- La3Mo2N6 (I4/mmm), neutral N vacancy: r2SCAN meta-GGA M_tot(with vacancy) − M_tot(pristine) 0.00 μ_B
- Hg6Tl2Te (C2/c): r2SCAN meta-GGA volumetric mass density 10.47 g/cm³, cohesive energy E_c 1.11 eV per atom